Calculated properties

| Compound | Space group | Theory | Signed inversion gap at the HSE06 level (positive if normal, negative if inverted) [eV] | E_g (HSE06+SOC) [eV] | HSE06 topologically non-trivial gap [eV] |
|---|---|---|---|---|---|
| mercury beryllium sulfide Hg3BeS4 | I-42m | HSE06 with spin-orbit coupling | 1.36 | 1.35 | 0.00 |